First-principles data

crystal	space group	theory	near-Fermi-level density of states (DOS, window half-width ≈ 0.4 eV) [states/eV per atom]
LaScPd6	P4/mmm	DFT-PBEsol	0.539